We ran GFN1-xTB (tight binding) on the platinum telluride Pt₇Te (Fm3̄m, no. 225) and found that its elastic constant C11 is 194.0 GPa, its elastic constant C12 is 204.7 GPa and its elastic constant C44 is -33.13 GPa.

When ZrCu4Ga (F-43m) is calculated with PET-OMat-S (machine-learned potential), the elastic constant C11 is 124.8 GPa, the elastic constant C12 is 127.5 GPa, the elastic constant C44 is 47.86 GPa and the highest zone-centre vibration of the computed cell is 325.6 cm⁻¹.

When CaSiP2 (I-42d) is calculated with PET-OMat-S (machine-learned potential) (remark: doubtful: the cell is unstable against strain in DFT), the elastic constant C11 is 141.1 GPa, the elastic constant C12 is 53.23 GPa, the elastic constant C13 is 40.84 GPa, the elastic constant C33 is 47.30 GPa and the elastic constant C44 is 23.73 GPa.

When Mg₂AsI (R3m, no. 160) is calculated with MACE-MPA-0 (machine-learned potential), the elastic constant C11 is 57.77 GPa, the elastic constant C12 is 17.22 GPa, the elastic constant C13 is -4.29 GPa, the elastic constant C33 is 25.30 GPa and the elastic constant C44 is -8.65 GPa.

When the titanium tantalum germanide TiTaGe (P4/nmm, no. 129) is calculated with PET-OMAD-S (machine-learned potential), the elastic constant C11 is 167.6 GPa, the elastic constant C12 is 179.1 GPa, the elastic constant C13 is 114.9 GPa, the elastic constant C33 is 284.2 GPa and the elastic constant C44 is 29.81 GPa.

When Sc4O (Pm-3m) is calculated with r2SCAN meta-GGA (remark: doubtful: the cell is unstable against strain in DFT), the elastic constant C11 is 67.97 GPa, the elastic constant C12 is 87.72 GPa and the elastic constant C44 is 50.54 GPa.

We ran MACE-MPA-0 (machine-learned potential) on Sc2GeSi2 (P4/mbm) and found that its elastic constant C11 is 31.61 GPa, its elastic constant C12 is 193.4 GPa, its elastic constant C13 is 54.50 GPa, its elastic constant C33 is 180.2 GPa and its elastic constant C44 is 52.58 GPa.

We ran HSE06 hybrid DFT on GaSc₃N₃As (P3m1, no. 156) (remark: doubtful: the cell is unstable against strain in DFT) and found that its elastic constant C11 is 172.0 GPa, its elastic constant C12 is 82.50 GPa, its elastic constant C13 is 96.82 GPa, its elastic constant C33 is 167.0 GPa and its elastic constant C44 is -35.05 GPa.

When the La-Co-Zn compound LaCoZn (P6̄m2, no. 187) is calculated with HSE06 hybrid DFT (remark: doubtful: the cell is unstable against strain in DFT), the elastic constant C11 is 48.19 GPa, the elastic constant C12 is 148.4 GPa, the elastic constant C13 is 56.38 GPa, the elastic constant C33 is 86.52 GPa and the elastic constant C44 is 20.06 GPa.

We ran PET-OMat-S (machine-learned potential) on ordered SrInP₀.₅As₀.₅ (P6̄m2, no. 187) (remark: doubtful: the cell is unstable against strain in DFT) and found that its elastic constant C11 is 25.08 GPa, its elastic constant C12 is 51.14 GPa, its elastic constant C13 is 20.26 GPa, its elastic constant C33 is 39.47 GPa and its elastic constant C44 is 11.34 GPa.

We ran DFT (PBEsol) on the tin aluminum selenide SnAlSe (P4/nmm, no. 129) (remark: doubtful: the cell is unstable against strain in DFT) and found that its elastic constant C11 is 68.77 GPa, its elastic constant C12 is 88.89 GPa, its elastic constant C13 is 25.01 GPa, its elastic constant C33 is 80.67 GPa and its elastic constant C44 is 2.73 GPa.

When the beryllium oxide BeO₂ (Pa3̄, no. 205) is calculated with SevenNet-0 (machine-learned potential), the elastic constant C11 is 171.4 GPa, the elastic constant C12 is 186.2 GPa and the elastic constant C44 is 60.80 GPa.